* monoclinic HfO2 [P21/c], F on O's site next to Nb on Hf's site, charge 0, spin 1, on the O site with 3 Hf at a mean 2.08 Å, about C1 symmetry, nucleus: Nb with 6 O at 2.09 to 2.27 Å and 1 F at 2.22 Å, part of the defect and with the most spin: PBEsol on HSE06 geometries (remark: transition-metal guests' couplings missed their lab check; the orbital term is left out, and may be large) dipolar ⁹³Nb hyperfine coupling T (A∥ = A_iso + 2T) -25.0 MHz
* magnesium oxide [Fm3̄m], Mg-site Nb, charge +2, spin 1/2, about D4h symmetry, nucleus: Nb with 6 O at 2.00 to 2.09 Å, part of the defect and with the most spin: DD-PBE0 on HSE06 geometries (remark: transition-metal guests' couplings missed their lab check; the orbital term is left out, and may be large) dipolar ⁹³Nb hyperfine coupling T (A∥ = A_iso + 2T) -109 MHz
* zincblende gallium phosphide [F4̄3m], Ga-site Nb, charge +1, spin 1/2, about D2d symmetry, nucleus: Nb with 4 P at 2.42 Å, part of the defect and with the most spin: PBEsol on HSE06 geometries (remark: transition-metal guests' couplings missed their lab check; the orbital term is left out, and may be large) dipolar ⁹³Nb hyperfine coupling T (A∥ = A_iso + 2T) -62.7 MHz